First-principles data

Task: estimate the r²SCAN+rVV10 result for a wurtzite GaN (10-10) slab model (space group P63mc, 8 cation layers, no substrate) (nothing adsorbed on either face) (remark: not checked against measurements).
Answer: surface stress f along the 3.19 Å cell axis (f > 0 for tension) -2.01 N/m, surface stress perpendicular to the 3.19 Å cell edge (tensile positive) -1.17 N/m and shear surface stress along the 3.19 Å cell edge (absolute value) 0.00 N/m